HSE12 gives a (010)-oriented surface of CaBiS₂Br (space group C2/m) (d_slab = 8.0 Å) an electron affinity of 3.2 eV.
r²SCAN+rVV10 gives neutral antisite Se on the S sublattice (site 4 of 5) in a sheet of Sn₄GeS₅Se₅ (30-atom simulation cell) (remark: doubtful) an electron affinity of 5.6 eV.
LDA gives a (010)-oriented surface of BaCu₂Sb₂Se₆ (space group P1̄) (d_slab = 6.8 Å) an electron affinity of 4.7 eV.
HISS gives P substituting for Se (next to 1 Mn and 2 Pt) in a sheet of MnPt2Se6 (1 in 18) (remark: doubtful) an electron affinity of 5.3 eV.
PBEsol gives a (001)-oriented surface of ScCuSSe (space group C2/m) (d_slab = 11.7 Å) an electron affinity of 3.8 eV.
HSE06 gives the (11-20) surface of KNaTeBr6 (space group P312) (14.7 Å film) an electron affinity of 4.6 eV.
TM gives a sheet of Sb₂STe₂ (space group R3̄m) (1-layer-thick film) an electron affinity of 4.1 eV.
HSEsol predicts that a (100)-oriented surface of Al₂BP₂As (space group I4̄m2) (d_slab = 7.3 Å) has an electron affinity of 4.6 eV.
r²SCAN+D3(BJ) gives a (100)-oriented surface of CaBiO₂I (space group I4mm) (d_slab = 9.9 Å) an electron affinity of 3.4 eV.
r²SCAN+rVV10 predicts that a (010)-oriented surface of GeSi₂ (space group P2₁/m) (7.8-Å-thick slab passivated with hydrogen) has an electron affinity of 3.3 eV.
PBEsol gives a (100)-oriented surface of MgCd₂S₂Se (space group Imm2) (d_slab = 8.3 Å) an electron affinity of 4.2 eV.
MS-PBEl gives a sheet of MoSTe an electron affinity of 4.0 eV.
r²SCAN gives a (112̄0)-oriented surface of RbLiTeCl₆ (space group P312) (d_slab = 9.9 Å) an electron affinity of 4.5 eV.
MS1 gives a (100)-oriented surface of NpAsS (space group P4/nmm) (d_slab = 5.7 Å) an electron affinity of 3.7 eV.
LDA predicts that a (112̄0)-oriented surface of Ra₂AsI (space group R3̄m) (d_slab = 9.8 Å) has an electron affinity of 2.6 eV.
r²SCAN gives a (112̄0)-oriented surface of KLaSSe (space group R3m) (d_slab = 10.8 Å) an electron affinity of 2.1 eV.
r²SCAN gives a (111)-oriented surface of MoO₂ (space group Fm3̄m) (d_slab = 8.5 Å) an electron affinity of 4.2 eV.
LDA predicts that a sheet of Pt₃Se₄Te₂ (remark: doubtful) has an electron affinity of 4.2 eV.
PBEsol gives a (110)-oriented surface of Cu₂O₃ (space group Fdd2) (d_slab = 14.9 Å) an electron affinity of 6.9 eV.
vdW-DF-cx gives a (110)-oriented surface of Sb₂OS₂ (space group Cmc2₁) (d_slab = 14.8 Å) an electron affinity of 4.0 eV.
r²SCAN+D3(BJ) predicts that a sheet of Sn₃Se₂S₄ (space group P1̄) (1-layer-thick film) has an electron affinity of 5.1 eV.
r²SCAN predicts that a (112̄0)-oriented surface of AcScTeO₆ (space group P312) (d_slab = 5.4 Å) has an electron affinity of 4.0 eV.
HSE06@PBE predicts that the (001) surface of NaReO4 (space group I41/a) (11.5 Å film) has an electron affinity of 4.1 eV.
r²SCAN predicts that a (010)-oriented surface of La₅PAs₄ (space group Immm) (d_slab = 9.1 Å) has an electron affinity of 3.6 eV.